DFT (r2SCAN) run on SrCaAs4 in C2/m finished: mean distance from the As site to its first shell of neighbours = 2.614 Å
DFT (r2SCAN) run on Hf3As4 in C2/m finished: mean distance from the As site to its first shell of neighbours = 2.692 Å
DFT (r2SCAN) run on monoclinic As3 F3 Ga4 in No. 8 finished: mean distance from the As site to its first shell of neighbours = 2.440 Å
rVV10 run on monoclinic C2H4As4 in No. 9 finished: mean distance from the As site to its first shell of neighbours = 2.255 Å
HSE06+D3 run on monoclinic As2 S1 Se3 in No. 8, using the Sb2Se3S cell parameters (remark: doubtful: the result may have an error that comes from the set-up or the analysis) finished: mean distance from the As site to its first shell of neighbours = 2.586 Å